We ran GGA-PBEsol on Co4Ag4CuRu3 (Cm, #8) (remark: doubtful: the cell and its end members may not have kept one structure) and found that its energy of mixing from CoAgCu and CoAgRu in the P2/m structure is 17.74 meV/atom.